Simulation summary

We ran r²SCAN on K2Ag(CO3)2 (C2/m) and found that its electron effective mass for density of states calculations is 7.0 mₑ, its CB effective density of states at 300 K is 4.6e+20 per cm³, its energy distance to the next-lowest conduction band with the same spin orientation is 3.87 eV, its hole effective mass m_p* is 0.52 mₑ, its valence band DOS mass is 4.9 mₑ and its valence band effective density of states N_v at 300 K is 2.7e+20 per cm³. We ran r²SCAN on ZrIr4Sn6 (I-42m) and found that its resistivity × MFP, worst axis is 37.2 ×10⁻¹⁶ Ω m². When the 237Np Mössbauer spectrum of Sr2UNpO6 (P21/c) is calculated with r²SCAN, the δ(Np) relative to NpAl2 is -8 mm/s. We ran r²SCAN on LaPt2Al2 (P4/nmm) and found that its average volume per atom is 20 Å^3/atom.